| crystal | space group | experiment | theory | result |
|---|---|---|---|---|
| CsRbP3 | Fmmm | - | DFT (r2SCAN) | volume 34.4 Å³ per atom |
| GdNi₉Si₄ | No. 140 | - | DFT (r2SCAN) | density 7.85 g/cm³; cohesive energy 5.19 eV/atom; states at Fermi level 0.68 per eV per atom |
| chalcopyrite CuAlS₂ | No. 122 | band gap = 3.49 eV (chalcopyrite, direct) | HSE06 with spin-orbit coupling | calculated band gap 3.17 eV |
| ScAuSi | No. 187 | - | DFT (r2SCAN) | formation energy -0.80 eV per atom |
| rock-salt SnSb | - | - | r²SCAN+rVV10 | net magnetic moment 0.00 μB per atom |
| Cs₂Co₂O₅ | No. 160 | - | r²SCAN+U | largest atomic moment 2.78 μB; magnetisation 0.00 T; lead of parallel spins over the best other order -500 meV per magnetic atom |
| SrZnB2O5 | C2 | - | DFT (PBE) | volume 12.4 Å³ per atom |
| Ba₂Pt | No. 164 | - | r²SCAN+rVV10 | volume 45.4 Å³ per atom |
| TiOsP | No. 189 | - | DFT (PBE) | net magnetic moment 0.00 μB per atom |
| Cr2MnB4 | Immm | - | DFT (PBEsol) | volume 7.8 Å³ per atom |
| Sc₃Pt₅ | No. 194 | - | DFT (PBE) | net magnetic moment 0.00 μB per atom |
| CrSbO4 | I41md | - | r²SCAN+U | lead of parallel spins over the best other order -9 meV per magnetic atom |
| RbTlS | No. 129 | - | r²SCAN+rVV10 | formation energy -0.78 eV per atom |
| Co₂WGa | No. 225 | - | DFT (r2SCAN) | net magnetic moment 0.74 μB per atom |
| Ba₄MnO₅ | No. 59 | - | DFT (r2SCAN) | calculated least direct gap 0.21 eV |
| Co₂Nb₄O₁₃ | No. 12 | - | r²SCAN+U | formation energy -2.48 eV per atom |